Calculated properties

Q: What does PET-OMat-S (machine-learned potential) give for a neutral vacant Al site (next to 1 N) in Al$_2$Ga$_4$As$_5$N (space group Pm) (24-atom cell, from the pure elements)?
A: The formation energy E$_f$ is 3.20 eV.